Computed values

antiferrodistortive strontium titanium trioxide, (Na_Sr–Na_Sr) defect complex, charge -1, spin 1/2, about C1 symmetry, nucleus: Na with 11 O at 2.60 to 2.97 Å, part of the defect, 6.19 Å from the atom with the most spin / PBEsol on HSE06 geometries (remark: this charge is never the stable one; some of the distortion may be the host's own; the isotropic part lacks core polarization) / isotropic ²³Na HFCC: -0.09 MHz / axial component (A∥ − A_iso)/2 of the sodium-23 hyperfine tensor: 0.06 MHz